Simulation summary

With r2SCAN+U fit to orders, we obtain for Ba2NiIrO6 in Fm-3m (transition: Néel) a θCW (fit to energies of magnetic configurations) of 54 K. Calculations on triclinic MgB12H9 (011) in P1 with r²SCAN (remark: may be polar) yield a γ_surf of 0.59 J m⁻². With PBEsol+DMFT at 600 K with a fixed double counting, we obtain for tetragonal LaMn2P4 in I4/mmm (double counting: fixed, bands: pbesol, kelvin: 600) a magnetic-ion contribution to the states at the poorer edge of the DMFT gap (0 if there is no gap or a wide band sets it) of 0.00 %. Calculations on NdPd3H4 in P21212 with r2SCAN+rVV10 yield an enthalpy of formation of -0.45 eV/atom.